Simulation summary

Crystal, Symmetry, Theory, Result
Mg₁₀In₆Ga, P3̄1m, r2SCAN, interband ε2 (0.5 eV) 178; interband ε2 (0.75 eV) 81; interband ε2 (1 eV) 54; interband ε2 (1.25 eV) 40; interband ε2 (1.5 eV) 32; interband ε2 (2 eV) 17
Cs₄Au₃, I4̄3d, r2SCAN, interband ε2 (3 eV) 0.73; interband ε2 (5 eV) 5.1
Hf₂PtAl₂, P4/mbm, r2SCAN, interband ε2 (0.5 eV) 20; interband ε2 (0.75 eV) 20; interband ε2 (1 eV) 17; interband ε2 (1.25 eV) 21; interband ε2 (1.5 eV) 23; interband ε2 (2 eV) 23
Pd₅Ga₆, Immm, r2SCAN, interband ε2 (3 eV) 10; interband ε2 (5 eV) 7.4
Ni2IrCu2Zn2, C2/m, r2SCAN, interband ε2 (0.5 eV) 90; interband ε2 (0.75 eV) 55; interband ε2 (1 eV) 41; interband ε2 (1.25 eV) 39; interband ε2 (1.5 eV) 36; interband ε2 (2 eV) 23
Sc₂HfIr₃, P4/mmm, r2SCAN, interband ε2 (3 eV) 11; interband ε2 (5 eV) 16
La₃Ni₂Si₂, Immm, r2SCAN, interband ε2 (3 eV) 10; interband ε2 (5 eV) 7.2
Pd₆AgGa, P4/mmm, r2SCAN, interband ε2 (3 eV) 9.4; interband ε2 (5 eV) 5.6
YHg3, P63/mmc, r2SCAN, interband ε2 (3 eV) 10; interband ε2 (5 eV) 5.0
Mg₁₄GaSi, P6̄m2, r2SCAN, interband ε2 (0.5 eV) 166; interband ε2 (0.75 eV) 104; interband ε2 (1 eV) 76; interband ε2 (1.25 eV) 53; interband ε2 (1.5 eV) 42; interband ε2 (2 eV) 17
YHf₂Ir₂, I4/mmm, r2SCAN, interband ε2 (3 eV) 12; interband ε2 (5 eV) 11
V₂WFe, P4/mmm, r2SCAN, interband ε2 (0.5 eV) 47; interband ε2 (0.75 eV) 43; interband ε2 (1 eV) 41; interband ε2 (1.25 eV) 33; interband ε2 (1.5 eV) 32; interband ε2 (2 eV) 32
SrPtGa, P63/mmc, r2SCAN, interband ε2 (3 eV) 4.7; interband ε2 (5 eV) 3.5
Ti5Ta5Ge6, Amm2, r2SCAN, interband ε2 (0.5 eV) 68; interband ε2 (0.75 eV) 40; interband ε2 (1 eV) 29; interband ε2 (1.25 eV) 26; interband ε2 (1.5 eV) 23; interband ε2 (2 eV) 23
SrAuSn3, Cmmm, r2SCAN, interband ε2 (0.5 eV) 67; interband ε2 (0.75 eV) 53; interband ε2 (1 eV) 29; interband ε2 (1.25 eV) 22; interband ε2 (1.5 eV) 21; interband ε2 (2 eV) 20
MgPd₅Au₆, Immm, r2SCAN, interband ε2 (3 eV) 11; interband ε2 (5 eV) 5.0
Y₆InP₂Se₃, C2/m, r2SCAN, interband ε2 (0.5 eV) 26; interband ε2 (0.75 eV) 16; interband ε2 (1 eV) 14; interband ε2 (1.25 eV) 13; interband ε2 (1.5 eV) 10; interband ε2 (2 eV) 6.3
Y₂RuF₂, I4/mmm, r2SCAN, interband ε2 (0.5 eV) 1.8; interband ε2 (0.75 eV) 2.3; interband ε2 (1 eV) 8.5; interband ε2 (1.25 eV) 17; interband ε2 (1.5 eV) 15; interband ε2 (2 eV) 10
SmAuPb, P6₃/mmc, r2SCAN, interband ε2 (3 eV) 13; interband ε2 (5 eV) 9.5
Nb₃PSe₃, P6₃/m, r2SCAN, interband ε2 (0.5 eV) 33; interband ε2 (0.75 eV) 19; interband ε2 (1 eV) 19; interband ε2 (1.25 eV) 22; interband ε2 (1.5 eV) 23; interband ε2 (2 eV) 11
Sc2RhGa, P4/mmm, r2SCAN, interband ε2 (3 eV) 11; interband ε2 (5 eV) 11
La₂YPt₄Ga₃, P4̄m2, r2SCAN, interband ε2 (3 eV) 9.1; interband ε2 (5 eV) 8.8
CaAu₁₁In, C2/m, r2SCAN, interband ε2 (3 eV) 7.6; interband ε2 (5 eV) 5.0
SrGaSi, Pmmm, r2SCAN, interband ε2 (3 eV) 12; interband ε2 (5 eV) 7.5